Crystal & Case & Method & Interatomic distance of the newly created H-Si bond in the reaction product [Å] \\
\hline
chlorine-terminated Si(001)-2×1 surface, in-plane strain −3.0% (positive = tensile) & reaction GeH4(g) + Cl* → H* + GeH3Cl(g) (exchange with a surface group; the two bonds swap partners) at a surface Si atom, 2.22 nm² surface cell & r²SCAN+rVV10 & 1.49 \\